Computed values

At the r²SCAN level, N on As's site next to a vacancy of As in zinc-blende GaAs in F-43m (in its lowest form at each charge) shows a relaxation volume (charge +3, Fermi level at the valence band top) of -3.7 Å³, a relaxation volume (charge +3, Fermi level at the conduction band bottom) of 49.5 Å³, a slope of the formation energy with tensile biaxial strain in the (001) plane (charge +3, Fermi level at the valence band top, minimum over orientations) of -30 meV/%, a slope of the formation energy with tensile biaxial strain in the (001) plane (charge +3, Fermi level at the valence band top, maximum over orientations) of 43 meV/%, a slope of the formation energy with tensile strain under uniaxial stress along [110] (charge +3, Fermi level at the valence band top, minimum over orientations) of -41 meV/% and a slope of the formation energy with tensile strain under uniaxial stress along [110] (charge +3, Fermi level at the valence band top, maximum over orientations) of 26 meV/%.
At the r2SCAN with semicore states level, an O atom (bonded to 1 In, 1 Ga and 2 Zn at 1.97 to 2.21 Å) in non-crystalline InGaZnO4 (quenched structure 6, no defects) (remark: such values missed their lab check; a learned potential made the glass) shows a quadrupole coupling C_Q of ¹⁷O of 1.45 MHz.
According to r²SCAN, polar orthorhombic (Pca21) Hf0.5Zr0.5O2 with S on 3.12% of the anion sites (at zero stress, single quasirandom Hf16Zr16O62S2 supercell without domain walls, tensor axes: 1 long axis, 3 along P (P = 0 in fluorite)) (remark: not checked against measurements) has an elastic constant C44 of 78 GPa, an elastic constant C55 of 88 GPa and an elastic constant C66 of 126 GPa.
At the HSE06 level, a pair made of a missing O atom and a missing Si atom (v_O–v_Si) in quartz (SiO2) in P3_221 (net magnetization 0 μB (q = 0), 1 μB (q = -1), metastable geometry for q = -1) (remark: a lower electronic state was found; the carrier changes its orbital on the way; one vibration describes it poorly; from an extrapolated curve; such barriers missed their lab check, and real ones can be far lower) shows a classical capture barrier from the configuration-coordinate curves (electron capture at charge 0) of 0.01 eV.
At the r²SCAN level, interstitial Li (Li_i) in β-Ga2O3 (q = +1) shows a distance from Li to O (the nearest O) of 1.74 Å, a stretching force constant between Li and O (the nearest O) of 7.6 eV/Å², a distance from Li to O (the 2nd to 3rd nearest O) of 1.84 Å, a stretching force constant between Li and O (the 2nd to 3rd nearest O) of 4.0 eV/Å², a distance from Li to O (the 4th nearest O) of 2.26 Å and a stretching force constant between Li and O (the 4th nearest O) of -1.1 eV/Å².
At the scalar-relativistic LDA level, the scandium–lead neutral-atom pair in isolation (lowest-energy state found, with respect to the isolated atoms) (remark: not checked against measurements; lacks spin-orbit coupling, which matters here) shows an interaction energy (1.6 Å apart) of 16.10 eV, an interaction energy (1.8 Å apart) of 5.780 eV, an interaction energy (2 Å apart) of 1.006 eV, an interaction energy (2.2 Å apart) of -1.084 eV, an interaction energy (2.4 Å apart) of -2.209 eV and an interaction energy (2.6 Å apart) of -2.573 eV.
At the DD-RSH-CAM level, a Gd-for-Al substitution (Gd_Al) in alpha-Al2O3 in R-3c (remark: the host's gap may be too wide; the carriers may be the host's own; 4f levels left out) shows a transition level above valence band (0/-2) of 9.56 eV and a transition level below conduction band (0/-2) of 0.42 eV.
According to r2SCAN + transition-state theory with a kT/h prefactor, a Si dangling bond (backed by three Si, a model of the Pb1 centre) near the interface of SiO2 on Si(001) (0.6 Å into the Si from interface 2, total charge 0, reaction: Si-H → bare Si + H in a nearby bond) (remark: one path at one site in one model; the same calculation in HSE06 missed its lab check) has a log10 of the zero-point-corrected forward rate per second (at 125 °C) of -18.3, a log10 of the zero-point-corrected forward rate per second (at 400 °C) of -5.3, a log10 of the zero-point-corrected reverse rate per second (at 125 °C) of 5.5 and a log10 of the zero-point-corrected reverse rate per second (at 400 °C) of 8.7.
At the transition-state theory on r2SCAN+rVV10 level, the reaction Ru(dmbd)(CO)3 → Ru(dmbd)(CO)2* + CO* (Ru(dmbd)(CO)3 = tricarbonyl(2,3-dimethylbutadiene)ruthenium) at a full inhibitor layer of pyridine (bound by pyridine → pyridine*; 2.5 per nm²), less one molecule per cell, on clean ruthenium (0001) surface (cell footprint 1.57 nm², gas pressure set to 10 Pa) (remark: not checked against measurements; an unconfirmed saddle; with estimated vibrations) shows a log10 of the net rate per site in s⁻¹, ignoring competing reactions (150 °C) of 4.2, a log10 of the net rate per site in s⁻¹, ignoring competing reactions (250 °C) of 4.1 and a log10 of the net rate per site in s⁻¹, ignoring competing reactions (350 °C) of 3.8.
At the r2SCAN+rVV10 level, H2O adsorbed on a full inhibitor layer of aniline (bound by aniline + OH* → C6H6N* + H2O; 3.9 per nm²) on amorphous Ta2O5 surface with an OH density of 4.7 nm⁻² (1.27 nm² periodic slab model) (remark: one patch of a glass that a learned potential made; the slab has a lower form) shows a shortest distance from the molecule's O to the surface's Ta of 2.21 Å and a net Bader charge of the adsorbed molecule of 0.04 e.
At the transition-state theory on r2SCAN+rVV10 level, MoCl5 adsorbed on a full inhibitor layer of butanethiol (bound by BuSH + OH* → C4H9S* + H2O; 5.7 per nm²) on wurtzite-structure (B4) CoO(0001) with 5.7 bridging OH per nm², standing in for the native oxide of cobalt (cell footprint 1.40 nm², gas pressure set to 10 Pa) (remark: not checked against measurements; with estimated vibrations) shows a log10 of the equilibrium fractional coverage by the intact molecule, ignoring reactions (400 °C) of -8.0.
At the ωB97M(2) with measured sublimation enthalpies and rev-vdW-DF2's formation energy of the solid level, the reaction Ni(iPr-dad)2(g) + 3 SiH2I2(g) → NiSi2(s) + 2 CH3CN(g) + SiI2(g) + 5 C2H2(g) + 2 HCN(g) + 8 H2(g) + 4 HI(g) (iPr-dad: 1,4-diisopropyl-1,4-diazabutadiene) (remark: the same calculation in ωB97M-V missed its lab check) shows a reaction enthalpy at 298 K of 19.38 eV.
At the r²SCAN level, interstitial Li (Li_i) in HfN (hafnium nitride) in Fm-3m shows a Bader charge of Li of 0.79 e, a magnetic moment of Li of 0.0 μB, a relaxation volume of 7.7 Å³, a shortest Li-N distance of 1.89 Å and a shortest Li-Hf distance of 2.21 Å.
At the r2SCAN molecular dynamics level, one impact of a neutral 25 eV He atom on clean (100) surface of tungsten (normally incident, aimed 1.18 Å from a top-layer W atom and 1.37 Å from one 1.5 Å deep, substrate temperature 0 K, depths relative to the highest substrate atom, negative above it) (remark: one trajectory, not a mean) shows a kinetic energy of the slab (at 0.4 fs) of 0.00 eV, a kinetic energy of the slab (at 2.2 fs) of 0.00 eV, a kinetic energy of the slab (at 4.1 fs) of 0.00 eV, a kinetic energy of the slab (at 6 fs) of 0.00 eV, a kinetic energy of the slab (at 8 fs) of 0.01 eV and a kinetic energy of the slab (at 10.1 fs) of 0.10 eV.
At the HSE06 level, polar orthorhombic (Pca21) Hf0.5Zr0.5O2 with Bi on 12.5% of the cation sites and compensating vacancies on 3.12% of the O sites (stress-free, one quasi-random Hf14Zr14Bi4O62 cell) (remark: not checked against measurements) shows a mean optical permittivity of 4.69.
According to HSE06 on r2SCAN geometries, 4H-SiC (P63mc) with N on 2.78% of the C sites (1.3×10²¹ cm⁻³) (periodic array of neutral dopants, site beside 4 Si (hexagonal), at the undoped r2SCAN lattice, site symmetry 3m, no spin-orbit coupling) (remark: this method missed its lab check; another form is close in energy, and other methods may prefer it) has a Fermi level above the valence band edge of 3.458 eV, an optical effective mass of the electrons of 0.447 m_e and a unscreened plasma energy of 2.04 eV.